Simulation summary

Compound; Space group; System; Functional; Result
rhombohedral Hg3ZnS4; #160; -; SevenNet-0 (machine-learned potential); "arithmetic mean of the Voigt and Reuss shear moduli 13.77 GPa; Young's modulus (Voigt–Reuss–Hill average) 37.86 GPa; C11 71.04 GPa; C12 40.69 GPa; C13 35.61 GPa; C33 87.96 GPa"
hexagonal Mg3IrGa3Ge2; #189; -; r2SCAN meta-GGA; "unit-cell edge length a 6.768 angstrom; lattice constant c 3.973 angstrom; crystallographic density D_x 6.528 g/cm³; mean nearest-neighbour (NN) spacing 2.626 angstrom"
cubic LiCdBi; #216; -; DFT (PBEsol); bulk elastic modulus 37 GPa
tetragonal Ni2Cu2Al; #139; (001) in-plane biaxial strain of +2%, no out-of-plane cell relaxation; PET-OMat-S (machine-learned potential); "E_strain 8.907 meV per atom; mean in-plane normal stress in the tension-positive convention 5.840 GPa"